Computed values

Task: estimate the r²SCAN result for the trigonal Ti2Fe3Zn(20-21) surface (P-3m1).
Answer: surface energy 2.14 J/m²

Q: What does r²SCAN give for the tetragonal Ni2MnGa(100) surface (I4/mmm)?
A: The surface energy is 1.92 J/m².

Task: estimate the r²SCAN result for the orthorhombic TiTa3Si2(113) surface (Cmmm).
Answer: surface energy 2.62 J/m²

Q: What does r2SCAN+rVV10 give for the hexagonal WMoSe2S2(10-15) surface (P-6m2) (remark: may be polar)?
A: The surface energy is 1.13 J/m².

Q: What does r²SCAN give for the trigonal LuCuSe2(01-12) surface (P3m1)?
A: The surface energy is 0.46 J/m².

Task: estimate the r²SCAN result for the tetragonal Ti3Cu4Sn4(001) surface (I-42m) (remark: may be polar).
Answer: surface energy 1.38 J/m²

Q: What does r²SCAN give for the tetragonal Li2Ag8Pb5Mg5S20(001) surface (I-4)?
A: The surface energy is 0.32 J/m².

Q: What does r²SCAN give for the monoclinic Li2GeO3(131) surface (C2/m)?
A: The surface energy is 0.87 J/m².

Q: What does r²SCAN give for the monoclinic CaYGaGeO6(12-1) surface (Pm)?
A: The surface energy is 1.43 J/m².

Q: What does r²SCAN give for the orthorhombic InGa3Sb3As(120) surface (Pmn21)?
A: The surface energy is 0.47 J/m².

Task: estimate the r²SCAN result for the monoclinic Mg3Nb4O12F2(010) surface (C2/c).
Answer: surface energy 0.82 J/m²

Task: estimate the r²SCAN result for the trigonal Sc5Pd4Pt5ZnSn4(10-13) surface (P3m1).
Answer: surface energy 1.37 J/m²